Q: What does r²SCAN+rVV10 give for aniline adsorbed on Pt(111), with a quarter layer of O in fcc hollows (2×2) (molecular adsorption, coverage 0.94 nm⁻²) (remark: a bond of the surface opens)?
A: The shortest bond length between an C atom of the adsorbate and an Pt atom of the surface is 2.05 Å, the shortest bond length between an N atom of the adsorbate and an Pt atom of the surface is 2.24 Å, the shortest bond length between an C atom of the adsorbate and an O atom of the surface is 1.39 Å, the largest Δd(C-C) on adsorption is 0.151 Å, the maximum adsorption-induced C–N bond length change is 0.082 Å and the maximum adsorption-induced C–H bond length change is 0.027 Å.